DFT results

With r2SCAN ΔSCF on r2SCAN+rVV10 geometries, we obtain for a Pt atom (in C9H15Pt; bonded to 8 C) of the adsorbed product of the step Pt(MeCp)Me3 → C9H15Pt* + H* (Pt(MeCp)Me3 dissociates at a C-H bond of the ring's methyl) on bare (0001)-oriented ruthenium surface (adsorbed at a surface density of 0.99 × 10¹⁴ per cm²) (remark: not checked against measurements; the product may have lower forms; less sure for a transition metal in a compound) an initial-state part of the Pt 4f7/2 shift (relative to Pt bonded to 8 C in gaseous Pt(MeCp)Me3, after adding the adsorbate-free surface's work function) of 1.92 eV.